First-principles data

PET-OMat-S (machine-learned potential) predicts that Ga3Co4V (space group Cmcm) has a shear modulus (Hill average) of 65.05 GPa, a Young's modulus (Hill average) of 173.1 GPa, a highest zone-centre vibration of the computed cell of 278.6 cm⁻¹, an energy relative to the I4/mmm order of 17.35 meV/atom, a Poisson's ratio (Hill average) of 0.331 and a longitudinal speed of sound in a polycrystal of 5.476 km/s.

PBEsol predicts that NiPt3MoSi7 (space group Pmm2) has a formation energy of -0.4 eV/atom.